Compound  Space group  Functional  Remark  Result
monoclinic indium telluride In2Te5  No. 12  r²SCAN+SOC  The undoped crystal's own electrons and holes change the coefficient by 10 μV/K or more up to 10¹⁹ per cm³ at 900 K, and the second set's often at heavier doping and lower temperature too. Those values hang on the gap, and on giving electrons and holes the same relaxation time. r2SCAN usually makes a gap too narrow. HSE06 gives these bands a gap of 1.07 eV  intrinsic carrier concentration ni at T = 600 K 2.2e+16 per cm³; intrinsic carrier concentration ni at T = 900 K 7.1e+17 per cm³
monoclinic silver gold telluride AgAuTe  No. 12  r²SCAN+SOC  The undoped crystal's own electrons and holes change the coefficient by 10 μV/K or more up to 10²¹ per cm³ at 300 K, up to 10²¹ at 600 K and up to 10²¹ at 900 K, and the second set's often at heavier doping and lower temperature too. Those values hang on the overlap, and on giving electrons and holes the same relaxation time. r2SCAN can close a real gap. HSE06 gives these bands no gap  intrinsic carrier concentration ni at T = 300 K 4.5e+20 per cm³; intrinsic carrier concentration ni at T = 600 K 4.7e+20 per cm³; intrinsic carrier concentration ni at T = 900 K 5.2e+20 per cm³
BaCu4As2  R-3m  r²SCAN+SOC  The undoped crystal's own electrons and holes change the coefficient by 10 μV/K or more up to 10²¹ per cm³ at 300 K, up to 10²¹ at 600 K and up to 10²¹ at 900 K, and the second set's often at heavier doping and lower temperature too. Those values, of which some even have their sign reversed, hang on the overlap, and on giving electrons and holes the same relaxation time. r2SCAN can close a real gap  intrinsic carrier concentration ni at T = 300 K 1.4e+21 per cm³; intrinsic carrier concentration ni at T = 600 K 1.5e+21 per cm³; intrinsic carrier concentration ni at T = 900 K 1.6e+21 per cm³
Cd3ZnTe4  I-42m  HSE06+SOC  -  intrinsic carrier concentration ni at T = 900 K 2.2e+15 per cm³
orthorhombic Se1 Si2  No. 63  HSE06+SOC  -  intrinsic carrier concentration ni at T = 300 K 9.3e+14 per cm³; intrinsic carrier concentration ni at T = 600 K 3e+17 per cm³; intrinsic carrier concentration ni at T = 900 K 2.6e+18 per cm³
orthorhombic magnesium titanium nitride MgTiN2  No. 62  r²SCAN+SOC  The undoped crystal's own electrons and holes change the coefficient by 10 μV/K or more up to 10¹⁸ per cm³ at 900 K, and the second set's often at heavier doping and lower temperature too. Those values hang on the gap, and on giving electrons and holes the same relaxation time. r2SCAN usually makes a gap too narrow. HSE06 gives these bands a gap of 1.65 eV  intrinsic carrier concentration ni at T = 600 K 6.1e+15 per cm³; intrinsic carrier concentration ni at T = 900 K 2.3e+17 per cm³
hexagonal barium silver antimonide BaAgSb  No. 194  r²SCAN+SOC  The undoped crystal's own electrons and holes change the coefficient by 10 μV/K or more up to 10¹⁸ per cm³ at 300 K, up to 10¹⁹ at 600 K and up to 10¹⁹ at 900 K, and the second set's often at heavier doping and lower temperature too. Those values hang on the gap, and on giving electrons and holes the same relaxation time. r2SCAN usually makes a gap too narrow. HSE06 gives these bands a gap of 0.33 eV  intrinsic carrier concentration ni at T = 300 K 4.2e+17 per cm³; intrinsic carrier concentration ni at T = 600 K 4.5e+18 per cm³; intrinsic carrier concentration ni at T = 900 K 1.5e+19 per cm³
monoclinic Cu2 In2 S1 Se3  No. 5  r²SCAN+SOC  The undoped crystal's own electrons and holes change the coefficient by 10 μV/K or more up to 10¹⁸ per cm³ at 300 K, up to 10¹⁹ at 600 K and up to 10²⁰ at 900 K, and the second set's often at heavier doping and lower temperature too. Those values, of which some even have their sign reversed, hang on the gap, and on giving electrons and holes the same relaxation time. r2SCAN usually makes a gap too narrow. HSE06 gives these bands a gap of 0.85 eV  intrinsic carrier concentration ni at T = 300 K 2.1e+17 per cm³; intrinsic carrier concentration ni at T = 600 K 2.6e+18 per cm³; intrinsic carrier concentration ni at T = 900 K 8.9e+18 per cm³
Cu3VTe3Se  R3m  r²SCAN+SOC  The undoped crystal's own electrons and holes change the coefficient by 10 μV/K or more up to 10¹⁸ per cm³ at 600 K and up to 10¹⁹ at 900 K, and the second set's often at heavier doping and lower temperature too. Those values hang on the gap, and on giving electrons and holes the same relaxation time. r2SCAN usually makes a gap too narrow. HSE06 gives these bands a gap of 1.03 eV  intrinsic carrier concentration ni at T = 600 K 4.7e+17 per cm³; intrinsic carrier concentration ni at T = 900 K 7.3e+18 per cm³
monoclinic Bi1 Sb7 Te12  No. 12  r²SCAN+SOC  The undoped crystal's own electrons and holes change the coefficient by 10 μV/K or more up to 10¹⁸ per cm³ at 300 K, up to 10¹⁹ at 600 K and up to 10²⁰ at 900 K, and the second set's often at heavier doping and lower temperature too. Those values hang on the gap, and on giving electrons and holes the same relaxation time. r2SCAN usually makes a gap too narrow. In the DFT code and without spin-orbit coupling, HSE06 gives these bands a gap of 0.48 eV  intrinsic carrier concentration ni at T = 300 K 6.4e+17 per cm³; intrinsic carrier concentration ni at T = 600 K 8.9e+18 per cm³; intrinsic carrier concentration ni at T = 900 K 3.1e+19 per cm³
orthorhombic barium telluride BaTe2  No. 62  r²SCAN+SOC  The undoped crystal's own electrons and holes change the coefficient by 10 μV/K or more up to 10¹⁸ per cm³ at 600 K and up to 10¹⁹ at 900 K, and the second set's often at heavier doping and lower temperature too. Those values, of which some even have their sign reversed, hang on the gap, and on giving electrons and holes the same relaxation time. r2SCAN usually makes a gap too narrow. HSE06 gives these bands a gap of 0.76 eV  intrinsic carrier concentration ni at T = 300 K 5.7e+14 per cm³; intrinsic carrier concentration ni at T = 600 K 5.4e+17 per cm³; intrinsic carrier concentration ni at T = 900 K 7.2e+18 per cm³
tetragonal mercury cadmium sulfide HgCdS2  No. 115  HSE06+SOC  -  intrinsic carrier concentration ni at T = 900 K 1.8e+16 per cm³